| compound | space group | case | expt. | functional | remark | electron work function [eV] |
|---|---|---|---|---|---|---|
| Si₂CGe | R3m, #160 | (112̄0) surface, 5.0-Å-thick slab | - | PBE+D3(BJ) | - | 4.94 |
| Ti2C | R-3m | (11-20) surface, 4.6 Å film | - | PBE | - | 3.27 |
| NiCoTe₄ | P3̄m1, #164 | (101̄0) surface, 6.6-Å-thick slab | - | PBE | - | 4.94 |
| CuSrO₂ | Cmcm, #63 | (001) surface, 6.0-Å-thick slab | - | optB86b-vdW | - | 3.66 |
| Sn₂Mg₂As₃ | R3m, #160 | (112̄0) surface, 10.1-Å-thick slab | - | PBEsol | - | 4.25 |
| MoWTa | I4mm, #107 | (110) surface, 9.0-Å-thick slab | - | PBEsol | - | 4.68 |
| NiRuSi₂ | P2₁, #4 | (100) surface, 13.7-Å-thick slab | - | WC | - | 4.44 |
| TaP4 | C2/c | (001) surface, 8.3 Å film | - | PBEsol | - | 4.96 |
| hexagonal close-packed Lu | - | (0001) surface, 16.4-Å-thick slab | Lu (P63/mmc): work function = 3.14 eV (thermionic) | PBE | - | 3.37 |
| Pt | - | (111)-oriented film, approximately 12 Å thick, with Al on the outermost Pt sites | - | PBEsol | - | 4.70 |
| FeS | Pnma | (001) surface, 11.1 Å film | - | optB86b-vdW | doubtful | 5.36 |
| C | R3̄m, #166 | 2D slab, 2 layers thick | C (graphene): work function = 4.5 eV (monolayer, undoped) | rev-vdW-DF2 | doubtful | 4.42 |
| rock-salt LuBi | Fm-3m | (001) surface, 15.3 Å film | - | r2SCAN | - | 4.01 |
| Al₂CuNi | P4/mmm, #123 | (110) surface, 6.2-Å-thick slab | - | LDA | - | 4.95 |
| GaSb | - | (110)-oriented film, approximately 9 Å thick, with N on the outermost Sb sites | - | LDA | - | 5.07 |
| Ni₂GeSi | Pmn2₁, #31 | (010) surface, 16.0-Å-thick slab | - | PBEsol | - | 4.71 |